Computed values

intermetallic CrNi<sub>2</sub>Pd [P4/mmm] / DFT (r2SCAN) / V/N: 12.3 Å^3/atom
Sc3Ir2Ga [P4/mmm] / PET-OMAD-S (machine-learned potential) / second-order elastic constant C<sub>44</sub>: 84.15 GPa / Poisson's ratio from the Hill-averaged bulk and shear moduli: 0.381 / longitudinal acoustic velocity (polycrystalline average): 4.177 km/s / polycrystalline shear wave velocity: 1.833 km/s / elastic Debye temperature θ<sub>D</sub>: 240.2 K
intermetallic ZrRh<sub>2</sub>Li [P4/mmm] / vdW-DF-cx / E<sub>form</sub>: -0.55 eV atom⁻¹
molybdenum bromide (MoBr<sub>3</sub>) [R-3c] / DFT-LDA (remark: not the ground state; doubtful: a missing or small moment may come from starting with too little spin, or none) / E<sub>form</sub>: -0.72 eV atom⁻¹ [measured: MoBr3 (phase not stated): formation enthalpy = -284 kJ/mol (298 K)]